First-principles data

Calculations on an ordered monolayer of the phosphonic acid C18H39O3P (R-PO(OH)2 → RPO3* + H2, R = octadecyl) on clean Al(111) with BEEF-vdW on rev-vdW-DF2 geometries (remark: not checked against measurements; a thicker slab binds a little more weakly; a small difference, which magnifies errors) yield a ΔE_rxn per additional molecule for a coverage change from 3.63 to 4.15 nm⁻² (exothermic if negative) of -3.3 eV.

Calculations on an ordered monolayer of the thiol C6HF5S (R-SH → RS* + H*, R = pentafluorophenyl, H* on a surface anion) on bare rutile TiO2(110) with rev-vdW-DF2 (remark: not checked against measurements; sensitive to the slab's thickness; a small difference, which magnifies errors) yield a ΔE_rxn per additional molecule for a coverage change from 2.09 to 2.61 nm⁻² (exothermic if negative) of -0.2 eV.

With optB88-vdW on rev-vdW-DF2 geometries, we obtain for an ordered monolayer of the alkyne C10H18 (R-C≡CH → RCC* + ½ H2, R = octyl) on clean Ni(111) (remark: not checked against measurements; a small difference, which magnifies errors) a ΔE_rxn per additional molecule for a coverage change from 3.85 to 4.81 nm⁻² (exothermic if negative) of -2.3 eV and a ΔE_rxn per additional molecule for a coverage change from 4.81 to 5.50 nm⁻² (exothermic if negative) of -2.5 eV.

With r²SCAN+rVV10 on rev-vdW-DF2 geometries, we obtain for an ordered monolayer of the sulfonic acid C18H38O3S (R-SO3H → RSO3* + ½ H2, R = octadecyl) on clean Ir(111) (remark: not checked against measurements; a thicker slab probably binds a little more strongly; a small difference, which magnifies errors) a ΔE_rxn per additional molecule for a coverage change from 3.93 to 4.49 nm⁻² (exothermic if negative) of -3.3 eV and a ΔE_rxn per additional molecule for a coverage change from 4.49 to 5.24 nm⁻² (exothermic if negative) of -0.5 eV.